| Compound | Symmetry | System | Theory | Remark | Result |
|---|---|---|---|---|---|
| PH₃ on F-terminated monoclinic ZrO₂(-111), 18.0 F per nm² | - | molecular adsorption, coverage 0.75 nm⁻² | HSE06-D3//r2SCAN+rVV10 | not checked against measurements; the surface is metastable, as it has a lower form; a bond of the surface opens | adsorption energy (negative if bound) -0.81 eV |
| initially bare bixbyite In₂O₃(111) surface at an adsorbed HCl coverage of 3.4 nm⁻² | - | reaction HCl(g) → HCl(surface, split or whole), 1.78 nm² surface cell | (RPA+rSE)@PBEsol//r2SCAN+rVV10 | not checked against measurements | mean reaction energy between zero coverage and this coverage -1.84 eV |
| scission of surface-bound CH₂C(O)NC into surface-bound CH₂CO and CN on Ni(111) | - | - | harmonic transition-state theory on optB88-vdW//rev-vdW-DF2 | the same calculation in rev-vdW-DF2 missed its lab check on barriers | log10 of the forward rate constant in s⁻¹ at 200 °C 8.6; log10 of the forward rate constant in s⁻¹ at 300 °C 9.6; log10 of the forward rate constant in s⁻¹ at 400 °C 10.3; log10 of the reverse rate coefficient in s⁻¹ per surface site at 300 °C, for unit coverages of the reacting species 7.8 |
| Si(100)-2×1 surface with one OH and one H per dimer and all OH groups aligned on one side of the row | - | reaction O-H* + InMe3 → O-InMe2* + CH4 (first ligand exchange), 1.18 nm² supercell | r2SCAN+rVV10 | - | d(In–O) of the new bond in the product 2.10 Å |
| a-In–Ga–Zn–O with cation ratio In:Ga:Zn = 10:1:1 | - | In atom (bonded to 6 O; 2.61 Å from the defect) at interstitial H (charge +1; as a hydroxyl; nearest metals Zn at 2.4 Å, In at 2.6 Å, Ga at 2.6 Å, In at 2.7 Å and In at 2.8 Å) | HSE06 on r2SCAN geometries | such values missed their lab check, which had only other elements; a learned potential made the glass; the sign means little, as η is near 1 | ¹¹⁵In quadrupolar coupling constant C_Q -129 MHz |
| isolated neutral Fe–Rb atom pair | - | lowest state found, a positive value means Rb is the positive end of the dipole | scalar-relativistic r2SCAN | - | dipole moment at a separation of 0.25 Å 3.05 D; dipole moment at a separation of 0.3 Å 3.01 D; dipole moment at a separation of 0.35 Å 1.74 D; dipole moment at a separation of 0.4 Å 3.49 D; dipole moment at a separation of 0.45 Å 2.89 D; dipole moment at a separation of 0.5 Å 1.18 D |
| layered hexagonal (held flat) Ga0.75Sc0.25N with La on 2.08% of the cation sites | - | stress-free, one quasi-random Ga35Sc12LaN48 cell | r2SCAN+rVV10 | - | Bader charge of Ga (average) 1.67 e; Bader charge of Sc (average) 1.90 e; Bader charge of La (average) 1.79 e; Bader charge of N (average) -1.73 e |
| a-In–Ga–Zn–O with cation ratio In:Ga:Zn = 3:1:1 | - | In atom (bonded to 5 O; to 6 O without the defect; 2.19 Å from the defect) at an O vacancy (charge +2; the missing O was bonded to 3 In; nearest metals In at 2.1 Å, In at 2.2 Å, In at 2.3 Å, In at 3.2 Å and In at 3.3 Å) | r2SCAN meta-GGA | not checked against measurements; a learned potential made the glass; without the cell's charged background, about 0.2 eV higher per unit of positive charge; with the core hole its sign may differ | initial-state In 1s core-level shift (CLS) from the mean In binding energy in the defect-free film 0.48 eV; initial-state In 1s core-level shift (CLS) from the same atom's binding energy in the pristine structure 0.68 eV |
| 0°-aligned MoSe₂ bilayer undergoing interlayer slip from AbA-BcB to AbA-CaC stacking | - | stacking listed bottom to top, anions in uppercase | DFT-LDA | not checked against measurements; the LDA lacks long-range dispersion | interlayer E_bind 13.07 meV/Å^2 |
| SOCl2 adsorbed on bare Ir(111) | - | coverage 0.98 per nm², reacted: split into SO (on Ir) and 2 × Cl (on Ir), 2 S-Cl bonds opened | vdW-DF2 | the same calculation in r2SCAN+rVV10 missed its lab check | reactive adsorption energy relative to the gas-phase molecule (negative = exothermic) -3.24 eV |
| InGaZnO₄ quenched into the amorphous state at 270 K ps⁻¹ | - | O atom (bonded to 3 In and 1 Zn at 1.88 to 2.49 Å), non-defective cell, melt-quench realization 4 | r2SCAN meta-GGA | such values missed their lab check; a learned potential made the glass | oxygen-17 quadrupolar coupling C_Q -2.23 MHz; asymmetry parameter η of the electric field gradient tensor 0.49 |
| o-Hf₀.₅Zr₀.₅O₂(100) on a-SiO₂ | - | Hf atom (bonded to 6 O at 2.10 to 2.18 Å; 2.2 Å from the defect's centre; 4.1 Å into the orthorhombic Hf0.5Zr0.5O2 from the interface) at an O vacancy (charge +1; spin moment 1 μB; 3.0 Å into the orthorhombic Hf0.5Zr0.5O2 from the interface) in a stack | PBEsol ΔSCF on HSE06 geometries | atoms' shifts narrowly missed their lab check; one small model of the interface; the alloy is an ordered stand-in; the mean of any spin-split line; the frozen core made Hf's shifts 21% too large in test molecules | change in the same atom's Hf 4f binding energy on introducing the defect -0.05 eV |
| amorphous In-Ga oxide (In:Ga = 2:1) | - | O atom (bonded to 2 In and 1 Ga; to 3 In and 1 Ga without the defect; 3.20 Å from the defect) at an O vacancy (charge +2; the missing O was bonded to 3 In and 1 Ga; nearest metals Ga at 2.1 Å, In at 2.4 Å, In at 2.6 Å, Ga at 3.2 Å and In at 3.3 Å) | LAK on r2SCAN geometries | such values missed their lab check; a learned potential made the glass | oxygen-17 quadrupolar coupling C_Q 5.10 MHz |
| nitrogen-on-oxygen substitutional defect in amorphous indium-gallium-zinc oxide (In:Ga:Zn molar ratio of 1:1:2) | - | EF = EC, relative to ½N₂ and ½O₂, O site with neighbors Zn (1.94 Å), Zn (2.00 Å), In (2.12 Å) and Ga (2.14 Å) in the pristine host | DD-PBE0 | a learned potential made the glass; not checked against measurements, and a related check on crystals missed; a single hole may be bound too weakly; one site in one model | energy of formation for charge state 0 4.75 eV |
| the gas-phase reaction TaCl4(Me-amd) → TaCl3(Me-amd) + Cl | - | Me-amd: N,N'-dimethylacetamidinato | a collision-limit estimate on r2SCAN-D4//PBE0-D3(BJ) | not checked against measurements | log10 of the upper-bound first-order rate constant (s⁻¹) in the high-pressure limit at 200 °C -26.2; log10 of the upper-bound first-order rate constant (s⁻¹) in the high-pressure limit at 300 °C -18.6; log10 of the upper-bound first-order rate constant (s⁻¹) in the high-pressure limit at 400 °C -13.3 |
| unsupported (001) nanosheet comprising 4 cationic layers of m-HfO₂ (P21/c) | - | H₂O uptake: 2 per 26 Å² per face | r2SCAN+rVV10 | not checked against measurements | cation interlayer relaxation Δd_1,2 vs. bulk (counted from the surface inward, top and bottom averaged) 1.1 %; cation interlayer relaxation Δd_2,3 vs. bulk (counted from the surface inward, top and bottom averaged) 0.2 % |
| lone Ru adatom on Ru(0001) precovered with 0.25 ML of N | - | - | transition-state theory on PBEsol | not checked against measurements; functionals disagree on its spin; the added element's arrangement is assumed; the prefactor is assumed, and may be tenfold off | rate constant k_hop(25 °C) per path, easiest direction 1.4e+08 s⁻¹; rate constant k_hop(100 °C) per path, easiest direction 1.5e+09 s⁻¹; rate constant k_hop(250 °C) per path, easiest direction 2.4e+10 s⁻¹; rate constant k_hop(400 °C) per path, easiest direction 1.2e+11 s⁻¹ |
| gas-phase ion-pair dissociation e⁻ + HOCO → CO₂⁺ + H⁻ + e⁻ | - | parent molecule: hydroxyformyl radical | B2GP-PLYP-D3(BJ)//ωB97X-D3(BJ) | not checked against measurements | thermochemical threshold at 0 K 13.24 eV |
| gas-phase dissociation HfCl2(NMe2)2 → HfCl(NMe2)2 + Cl | - | - | ωB97M-V//ωB97X-D3(BJ) | not checked against measurements | BDE at 0 K 5.53 eV |
| cubic gallium(III) nitride | F-43m | substitutional Sn on the Ga site at the (111) intrinsic stacking fault, q = +1 | r2SCAN meta-GGA | not checked against measurements | dopant segregation energy at the site closest to the fault plane, taken from the side of the polar fault with the lower dopant energy, negative values meaning segregation is favored 0.070 eV; dopant segregation energy at the most favorable site near the fault, taken from the side of the polar fault with the lower dopant energy, negative values meaning segregation is favored -0.007 eV |
| the gas-phase ion-pair formation e⁻ + GaCl(OH2) → Ga(OH2)⁺ + Cl⁻ + e⁻ | - | - | CCSD(T)//ωB97X-D3(BJ) | not checked against measurements | thermochemical threshold at 0 K 6.42 eV |
| gas-phase reaction cyclo[C(CH3)(SiCl3)CHCHCHCH] → cyclo[C(SiCl3)CHCHCHCH] + CH3 | - | - | a collision-limit estimate on ωB97M-V//PBE0-D3(BJ) with Lindemann falloff | not checked against measurements | upper-limit log10 k (k in s⁻¹) at 300 °C with 100 Pa of N₂ as bath gas -7.8 |
| 4H-carborundum | - | Ba substituting for Si, site 2a, first coordination shell 4 × C, average site–C distance 1.88 Å | r2SCAN with HSE06 band edges | - | zero-phonon line for hole capture in charge state -1 1.66 eV; reorganisation energy λ for hole capture by a centre of charge -1 0.27 eV; average phonon energy ⟨ħω⟩ for hole trapping at a defect of charge -1 81 meV; classical barrier ΔEb for non-radiative hole capture in the -1 charge state 1.82 eV; PL FWHM (300 K, hole capture, initial charge -1) 0.36 eV |
| hydroxylated α-Al2O3(0001), with 15.3 bridging OH per nm² | - | band of the antisymmetric deformation of CH3 bonded to Si (6 modes per cell) at the reacting site after the step O-H* + SiMe3(NMe2) → O-SiMe3* + HNMe2, 1.4 nm² cell | DFT (PBEsol) | such values missed their lab check in r2SCAN+rVV10; the product may have lower forms | mean harmonic wavenumber weighted by IR intensity 1409 cm-1 |